DFT results

Compound & Symmetry & Case & Method & Work function Φ [eV] \\
\hline
Na$_8$Ta$_9$N$_{18}$ & C2/m & (22-1) facet & r2SCAN meta-GGA & 2.67 \\
Y2Sc3O7 & C2/m & (101) surface & r2SCAN meta-GGA & 3.38 \\
Pd$_2$CuAl & I4/mmm & (100) facet & r2SCAN meta-GGA & 4.57 \\
BaCoGa6 & P4/mmm & (001) surface, no spin & DFT (PBEsol) & 2.50 \\